When CsRbSn2O3 (R-3m) (at 6 GPa) is calculated with WC, the theoretical smallest direct gap is 0.528 eV.
We ran PET-OMAD-S (machine-learned potential) on YMg3Pt4Sb4 (P-43m, No. 215) and found that its shear modulus (Hill average) is 34.46 GPa, its Young's modulus (Hill average) is 92.39 GPa, its highest zone-centre vibration of the computed cell is 232.8 cm⁻¹, its energy of mixing from MgPtSb and YPtSb in the F-43m structure is 31.36 meV/atom, its Poisson's ratio (Hill average) is 0.341 and its longitudinal speed of sound in a polycrystal is 3.924 km/s.
We ran DFT (PBEsol) on Ag2AuSF2 (C2/c, No. 15) (remark: doubtful: the cell and its end members may not have kept one structure) and found that its energy of mixing from Ag3SF2 and Au3SF2 in the Immm structure is 12.45 meV/atom.
We ran DFT (LDA) on NbP (Pnma, No. 62) and found that its density of states within about 0.2 eV of the Fermi level is 0.388 states/eV per atom.
When Zn3CdS2Se2 (Cm, No. 8) is calculated with DFT (r2SCAN), the volume is 22.6 Å³ per atom.
When CdO (Fm-3m) (-0.8% uniaxial strain along [001]) is calculated with r2SCAN-L, the density of states within about 0.2 eV of the Fermi level is 0.168 states/eV per atom, the mean Fermi velocity is 1.994 10⁵ m/s, the energy relative to the unstrained cell is 0.406 meV/atom and the uniaxial stress, positive in tension is -1.162 GPa.
We ran MS2 on Al3As2Sb (P3m1, No. 156) ((0001)-plane biaxial strain: -1%) and found that its energy relative to the unstrained cell is 2.438 meV/atom and its mean in-plane stress, positive in tension is -1.552 GPa.
When Ag2CdGeSe2Te2 (C2, No. 5) is calculated with GW (G0W0@r2SCAN), the theoretical smallest direct gap is 0.630 eV.
When Bi2Se2IBr (Pm, No. 6) (+0.8% strain applied along the [001] axis) is calculated with r2SCAN+D3(BJ) (remark: without LO-TO splitting), the highest zone-center phonon frequency is 179 cm⁻¹.
When Ca4AsTe2Cl (I4/mmm) is calculated with DFT (PBEsol) (remark: without LO-TO splitting), the highest zone-center phonon frequency is 214 cm⁻¹.
We ran DFT (PBEsol) on MgYNi2Ga2 (P-3m1) and found that its resistivity at 300 K is 25.3 μΩ cm.
When K2Pd2PtTe4 (C2/m) is calculated with r2SCAN+rVV10+SOC, the mean electron effective mass is 0.42 electron masses.